Formula & Symmetry & Case & Method & Result \\
\hline
WSTe & Pmma & sheet, 1-layer-thick film & r²SCAN & calculated E$_{g}$ 1.4 eV \\
La$_{6}$ZnGa$_{5}$ & Immm & (001) surface plane, 7.9 Å slab & GGA-PBEsol & mean distance to the closest neighbouring atom 3.162 Å; height difference between the highest and lowest nuclei in the film 5.448 Å; smallest interatomic separation 3.147 Å \\
Ca$_{3}$Zn$_{2}$Ge$_{4}$ & C2/m & - & PET-OMAD-S (machine-learned potential) & modulus of rigidity (Hill average) 37.11 GPa; E$_{VRH}$ 91.45 GPa; ν (Hill average) 0.232; v$_{L}$ (polycrystal) 4.684 km/s; transverse wave speed c$_{T}$ in a polycrystalline solid 2.766 km/s; Debye temperature derived from elastic moduli 332.8 K \\
Be$_{6}$Hg$_{2}$Mg$_{3}$ZnTe$_{12}$ & Cm & - & MACE-MPA-0 (machine-learned potential) & mixing energy relative to Be$_{3}$HgZn$_{2}$Te$_{6}$ and Be$_{3}$HgMg$_{2}$Te$_{6}$ in the P3m1 structure 2.282 meV atom⁻¹ \\